Compound & Space group & Functional & Total magnetic moment per atom [μB per atom] \\
\hline
orthorhombic Ti₃Nb₁₃ & Amm2, #38 & r²SCAN & 0.00 \\
monoclinic Rb₂Sr₃I₈ & C2/m, #12 & r²SCAN & 0.00 \\